Computed values

HfO2 in space group Pca2₁ (No. 29), (111) film at +3% biaxial strain, uniform polarization reversal through the tetragonal structure; r²SCAN+rVV10 (remark: this method missed its lab check; the tetragonal structure is no minimum here, so the path may pass by others; real films switch at far lower fields); intrinsic coercive field from the path's steepest slope (forward): 9.9 MV/cm; intrinsic coercive field from the path's steepest slope (backward): 9.9 MV/cm
alpha-aluminum(III) oxide, platinum interstitial defect (Pt_i), charge 0; r²SCAN (remark: such values missed their lab check, which had only other elements); initial-state Al 2p binding-energy shift from the perfect crystal (one atom 2.2 Å from the defect's centre): -0.26 eV; initial-state Al 2p binding-energy shift from the perfect crystal (one atom 2.4 Å from the defect's centre, the 3rd highest in value of 3 sorts there): -0.10 eV; initial-state Al 2p binding-energy shift from the perfect crystal (one atom 2.4 Å from the defect's centre, the 2nd highest in value of 3 sorts there): -0.03 eV; initial-state Al 2p binding-energy shift from the perfect crystal (one atom 2.4 Å from the defect's centre, the highest in value of 3 sorts there): 0.04 eV; initial-state Al 2p binding-energy shift from the perfect crystal (one atom 2.6 Å from the defect's centre): 0.41 eV; initial-state Al 2p binding-energy shift from the perfect crystal (one atom 2.9 Å from the defect's centre): 0.11 eV
Rh in Fm-3m, (3 -1 1) surface, unreconstructed, vicinal to (100); GGA-PBEsol (remark: not checked against measurements); surface energy: 2.92 J/m²
aqueous cleavage of the Hf-N bond of Hf(NH2)3-NHHf(NH2)3 (a cluster model of a nitrogen-rich nitride of Hf) by H3PO4, 3 further explicit waters, etchant at 1 mol/L, a path on which the metal first binds the new group; ωB97M-V/SMD//B3LYP-D4 (remark: this method missed its lab check; includes the metal's uptake of water; the metal may hold too few waters; forms with a further bridge, which can be much lower, were left out); electronic energy of the reactant complex relative to the separated reactants: -574.1 kJ/mol; electronic energy of the first transition state relative to the separated reactants (Hf-O forms): -572.3 kJ/mol; electronic energy of the first intermediate relative to the separated reactants (with the bond whole and a new group other than water on the metal): -685.7 kJ/mol; electronic energy of the second transition state relative to the separated reactants (H transfer): -638.6 kJ/mol; electronic energy of the second intermediate relative to the separated reactants (with the bond whole and a new group other than water on the metal): -690.9 kJ/mol; electronic energy of the third transition state relative to the separated reactants (Hf-O forms): -673.7 kJ/mol
substrate-free ultrathin film of anatase-type TiO2 (parent space group I41/amd, (101) orientation, 4 cation layers), 2×1 cell, with 2 HF taken up on each face per 39 Å² cell; LDA on r²SCAN+rVV10 geometries (remark: not checked against measurements); surface energy (mean of both faces, relative to the crystal and free HF at 0 K): -0.46 J/m²; energy change from the bare film (per HF taken up, negative if favorable): -1.499 eV
methyl-functionalized amorphous SiO2 (model of SiOCH) with 2.8 Si-CH3/nm² and 1.4 OH/nm², full inhibitor layer of (tert-butyl)(dimethylamino)dimethylsilane (bound by SiMe2(tBu)(NMe2) + H* → SiC6H15* + C2H7N), 1.45 nm² cell, 0.7 molecules per nm²; r²SCAN+rVV10 (remark: one more molecule would fit; one patch of a glass that a learned potential made; the slab may have a lower form); mean length of the Si-O bonds to the surface: 1.65 Å; mean Bader charge of a molecule's largest adsorbed fragment: 0.87 e; change in the cell's dipole moment from the uninhibited surface (positive if its positive end points outward): 0.15 e Å
amorphous InGaZnO4 surface at a coverage of 6.9 OH per nm², Cl atom (in Cl4Si2; bonded to Si; one of 4 alike) of the adsorbed product of the step O-H* + O-Si(SiCl3)Cl2* → (O)2Si(SiCl3)Cl* + HCl (earlier: Si2Cl6 binds at O-H and loses Cl as HCl; SiCl3 = trichlorosilyl), coverage 0.86 per nm²; r²SCAN ΔSCF on r²SCAN+rVV10 geometries (remark: its lab check passed, but had no case like this; one small patch, and a learned potential made the glass; the surface is metastable, as it has a lower form; the product may have lower forms); core-level Cl 2p3/2 binding energy (from the vacuum level of the adsorbate-free surface, calibrated to one measured line): 205.22 eV
Mg-doped m-ZrO2 (P21/c), 3.12 cat% Mg, with 1.56% compensating O vacancies, clamped to the polar phase's (001) plane at -3% biaxial strain, in its own lowest orientation, one quasi-random Zr31MgO63 cell; r²SCAN (remark: not checked against measurements); shortest edge of the pseudocubic cell: 4.918 Å; middle edge of the pseudocubic cell: 5.119 Å; longest edge of the pseudocubic cell: 5.454 Å
monoclinic zirconium(IV) oxide in P21/c, zirconium interstitial (Zr_i), charge -1, spin 1/2, about C1 symmetry, nucleus: Zr with 7 O at 2.04 to 2.34 Å, 4.19 Å from the atom with the most spin; r²SCAN on HSE06 geometries (remark: hardly checked against measurements for such a metal; the orbital term is left out, and may be large; the isotropic part lacks core polarization; in a test radical the isotropic part was over 25% off the all-electron value); axial ⁹¹Zr hyperfine coupling b (A∥ = a + 2b): 1.12 MHz
an isolated pair of neutral Sc and Ru atoms, lowest electronic state found, relative to the separate atoms; scalar-relativistic LDA (remark: not checked against measurements); interaction energy (0.6 Å apart): 899.5 eV; interaction energy (0.7 Å apart): 518.4 eV; interaction energy (0.8 Å apart): 292.8 eV; interaction energy (0.9 Å apart): 167.7 eV; interaction energy (1 Å apart): 97.11 eV; interaction energy (1.1 Å apart): 55.49 eV
gaseous OsI3⁻, quintet, anion of: osmium triiodide; ωB97X-D3(BJ); harmonic wavenumber (mode 1 of 6 in ascending order): 31 cm-1; harmonic wavenumber (mode 2 of 6 in ascending order): 32 cm-1; harmonic wavenumber (mode 3 of 6 in ascending order): 51 cm-1; harmonic wavenumber (mode 4 of 6 in ascending order): 154 cm-1; harmonic wavenumber (mode 5 of 6 in ascending order): 194 cm-1; harmonic wavenumber (mode 6 of 6 in ascending order): 194 cm-1
Pb2ZrTiO6 in R3m, Mo on Pb's site, on the 3a site with 9 O neighbours at a mean 2.77 Å; r²SCAN with HSE06 band edges (remark: a lower state may be missing; less sure for a partly filled d or f shell; the carriers may be the host's own; a charge may not be stable; the host's gap is unsure); transition level above valence band (-2/-3): 3.46 eV; transition level below conduction band (-2/-3): 0.42 eV; transition level above valence band (-3/-4): 3.47 eV; transition level below conduction band (-3/-4): 0.41 eV
gas-phase reaction Ru(cyclo[CHCHCHCHN])(EtCp) + Si(OH)(NH2)3 → Ru(OSi(NH2)3)(EtCp) + cyclo[CHCHCHCHNH], second reactant: a molecular model of a silanol on nitride; surface modeled: silicon nitride; ωB97X-D3(BJ) (remark: the new group bends back onto the metal, which a surface may not allow); Ru-O distance (new bond in the first product): 2.02 Å; Ru-O Mayer bond order (new bond in the first product): 0.55; Hirshfeld charge on the Ru in the first product: 0.34 e
HfO2 (Pca2₁) doped with Ti at 6.25% of the cation sublattice, clamped to the polar phase's (001) plane at -3% biaxial strain, in its own lowest orientation, one quasi-random Hf30Ti2O64 cell; HSE06 on r²SCAN+rVV10 geometries (remark: not checked against measurements); highest filled level relative to the polar Pca21 film's (aligned at the anions): -0.10 eV; lowest empty level relative to the polar Pca21 film's (aligned at the anions): -0.11 eV
ordered Hf0.5Zr0.5O2 in Pc, oxygen-site vacancy (VO), on the O site with 2 Hf + 2 Zr neighbours at a mean 2.19 Å, net spin 0 μB at charge 0 and 1 μB at charge -1, in a metastable form at charge 0; DD-r²SCAN (remark: the host also self-traps holes; such values missed their lab check); vertical emission energy if radiative (hole capture at charge -1): 4.58 eV; vertical photoionization energy (hole release from charge 0): 6.23 eV
cubic indium monophosphide in F-43m, V_In-mediated B_In diffusion, path: the lowest for long-range travel, charge -3; HSE (remark: the same calculation in r2SCAN missed its lab check); lowest principal value of the saddle's elastic dipole less the ground state's orientation average (positive if it expands the crystal): 2.9 eV; middle principal value of the saddle's elastic dipole less the ground state's orientation average (positive if it expands the crystal): 6.4 eV; highest principal value of the saddle's elastic dipole less the ground state's orientation average (positive if it expands the crystal): 14.3 eV